Computed values

Q: What does r2SCAN meta-GGA give for Ca6N3HBr2 [P-3m1]?
A: The H-site V_zz is 0.007 ×10²¹ V/m², the η_Q(H) is 0.00, the absolute value of eQV_zz/h at the hydrogen nucleus is 0.0005 MHz, the highest-frequency H NQR line is 0.0003 MHz, the Br-site V_zz is 10.9 ×10²¹ V/m² and the η_Q(Br) is 0.00.

Task: estimate the r2SCAN meta-GGA result for BaTa2O6 [P-31m].
Answer: modulus of rigidity (G) 39.3 GPa, Young's modulus of elasticity 104 GPa, Poisson's coefficient ν 0.32, D_calc 7.02 g/cm3, bulk modulus 83.2 GPa and universal anisotropic index 1.9
Experimentally, BaTa2O6 (hexagonal, P6/mmm) has a density of 7.65 g/cm³ (experimental density).

Task: estimate the r2SCAN meta-GGA result for MnCo₃P₄ [Pm, #6].
Answer: C11 414 GPa, C12 98.0 GPa, C13 105 GPa, C22 311 GPa, C23 123 GPa and C33 367 GPa

Q: What does r2SCAN meta-GGA give for Pd₄AuZn₅ [P4/mmm, #123]?
A: The shortest Pd–Zn bond length is 2.63 Å and the shortest Au–Zn bond length is 2.76 Å.

Q: What does r2SCAN meta-GGA give for Ce₂RhIn₈ [P4/mmm, #123]?
A: The Rh-site V_zz is -1.59 ×10²¹ V/m² and the η_Q(Rh) is 0.00.

Q: What does r2SCAN meta-GGA give for NaCl-type DyP?
A: The small-sphere absorption in water over the 400–700 nm range is 12 μm²/μm³ and the small-sphere absorption in water over the 700–1350 nm range is 4.9 μm²/μm³.

Task: estimate the r2SCAN meta-GGA result for La₂Ni₅Zn₅ [Pmmm, #47].
Answer: ε_2^inter(3 eV) 14 and ε_2^inter(5 eV) 6.5

Q: What does r2SCAN meta-GGA give for La₈IrZn₂ [C2/m, #12]?
A: The volume is 30.5 Å3/atom.

Task: estimate the r2SCAN meta-GGA result for Y₃Fe₃Bi [P6₃/m, #176].
Answer: E_form -0.25 eV atom⁻¹

Task: estimate the r2SCAN meta-GGA result for Ti₅RhZn₄ [P4/mmm, #123].
Answer: E_form -0.34 eV atom⁻¹

Task: estimate the r2SCAN meta-GGA result for V₄Cr₃ [R3̄m, #166].
Answer: shortest V–Cr bond length 2.50 Å

Task: estimate the r²SCAN+U result for Cu₆SnO₈ [Fm3̄m, #225].
Answer: copper 3d occupation number per atom 9.2, DOS-weighted average of E − E_VBM over occupied Cu 3d states -4.11 eV, tin 5s occupation number per atom 0.8, DOS-weighted average of E − E_VBM over occupied Sn 5s states -6.95 eV, tin 5p occupation number per atom 0.9 and DOS-weighted average of E − E_VBM over occupied Sn 5p states -4.77 eV

Q: What does r²SCAN+U give for NiPdF5 [P-1]?
A: The nickel 3d occupation number per atom is 8.1, the DOS-weighted average of E − E_VBM over occupied Ni 3d states is -2.70 eV, the palladium 4d occupation number per atom is 7.9, the DOS-weighted average of E − E_VBM over occupied Pd 4d states is -2.83 eV, the fluorine 2p occupation number per atom is 5.6 and the DOS-weighted average of E − E_VBM over occupied F 2p states is -3.95 eV.

Task: estimate the r²SCAN+rVV10 result for LiPb₂BiSe₄ [P2/m, #10].
Answer: energy spacing of the two uppermost valence bands 0.76 eV

Task: estimate the r2SCAN meta-GGA result for Pd₂Si [R3̄m, #166].
Answer: ε_1 at 633 nm -2.5 and Im(ε) at 633 nm 14

Q: What does r2SCAN meta-GGA give for AgAu₂Zn [Cmmm, #65]?
A: The E_form is -0.13 eV atom⁻¹.